Calculated properties

| Crystal | Space group | Method | Result |
|---|---|---|---|
| Th2Tc3Ga | Cmcm | PBEsol | logarithmic mean energy of the phonons that couple 11.8 meV; London penetration depth without defects 87 nm; coherence length without defects 29 nm; spread of the superconducting gap over the Fermi surface 37 %; product of λ and the phonons' mean square energy 184 meV² |
| ThBN | #63 | PBEsol | logarithmic mean energy of the phonons that couple 34.0 meV; product of λ and the phonons' mean square energy 711 meV² |